{"formula": "vacancy-compensated Sm-doped HfO2 (monoclinic, P21/c) with 18.8% Sm on cation sites and 4.69% vacancies on O sites", "case": "zero stress, one Hf26Sm6O61 special quasirandom structure (SQS)", "xc": "r2SCAN+rVV10", "effective coordination number of Sm": 6.6, "mean bond length of Sm [Å]": 2.332, "effective coordination number of Hf": 6.4, "mean bond length of Hf [Å]": 2.119, "effective coordination number of O": 3.3, "mean bond length of O [Å]": 2.142}